First-principles data

hafnium niobium cobalt silicide HfNbCoSi2 in C2/m, -1.5% biaxial strain in the (010) plane
functional: DFT-r2SCAN
longest Si bond length in the first coordination shell: 2.815 Å
strain perpendicular to the (010) plane: 1.428 %

Ti3Si5Ge in C2, -2.25% uniaxial strain along [100]
functional: DFT-r2SCAN
longest Si bond length in the first coordination shell: 2.817 Å
average transverse strain: 0.288 %

C2Si3 in Imma, at 1.5 GPa
functional: DFT-r2SCAN
longest Si bond length in the first coordination shell: 1.901 Å
volume change: -1.007 %

Fe2Co4Si3Ge in Pmm2, +2% uniaxial strain along [001]
functional: DFT-PBEsol
longest Si bond length in the first coordination shell: 2.554 Å
average transverse strain: -0.497 %

La2Rh2SiGeN2 in Imma
functional: DFT-r2SCAN
longest Si bond length in the first coordination shell: 1.766 Å

Mg8Pd2Ag4SnSi in C2/m, at 3 GPa
functional: DFT-r2SCAN
longest Si bond length in the first coordination shell: 2.875 Å
volume change: -3.729 %

Hf3Si3N8 in C2, +0.5% biaxial strain in the (001) plane
functional: DFT-r2SCAN
longest Si bond length in the first coordination shell: 1.859 Å

lanthanum ruthenium lead silicide LaRuPbSi in P2_1/m, +2% uniaxial strain along [010]
functional: DFT-r2SCAN
longest Si bond length in the first coordination shell: 2.759 Å
average transverse strain: -0.557 %